Simulation summary

According to HSEsol, the MnIr₄ (001) surface (space group #87) (7.6 Å thin film) (remark: not the ground state) has a calculated bandgap energy of 0.00 eV.